wurtzite AlN (P63mc), Ca on Al's site next to Ti on Al's site, charge +1, spin 1/2, about C1 symmetry, nucleus: Al with 4 N at 1.85 to 1.90 Å, 1.9 Å from the atom with the most spin, the lower in isotropic coupling's size of 2 such | HSE06 (remark: the isotropic part lacks core polarization) | principal ²⁷Al hyperfine coupling of smallest magnitude: -25.6 MHz | principal ²⁷Al hyperfine coupling of second-largest magnitude: -27.6 MHz | largest-magnitude principal value of the ²⁷Al hyperfine tensor: -28.4 MHz
alpha-Al2O3 (R-3c, rhombohedral), complex formed by interstitial O and a Cl atom occupying an O lattice site (O_i–Cl_O), charge 0, spin 1/2, about C1 symmetry, nucleus: Al with 7 O at 1.86 to 2.17 Å, 1.86 Å from the atom with the most spin | HSE06 (remark: this charge is never the stable one; the isotropic part lacks core polarization) | principal ²⁷Al hyperfine coupling of smallest magnitude: -31.2 MHz | principal ²⁷Al hyperfine coupling of second-largest magnitude: -32.8 MHz | largest-magnitude principal value of the ²⁷Al hyperfine tensor: -34.4 MHz